First-principles data

With HSE06 hybrid DFT, we obtain for the (010) surface of MgZn2S3 [Imm2] (11.6 Å film) an ionization energy of 7.15 eV.

Calculations on a neutral Ga vacancy (8-fold site) in Ru3PtGa4 [R-3m] (32-atom cell, from the pure elements) with DFT (PBEsol) (remark: doubtful) yield an energy of formation of 2.65 eV.